Simulation summary

* SmCoSb2 (space group P4/nmm): DFT (r2SCAN) largest spin moment within a sphere without 4f moments 1.36 μB
* NdCo3Ga2 (space group P6/mmm): DFT (r2SCAN) largest spin moment within a sphere without 4f moments 1.85 μB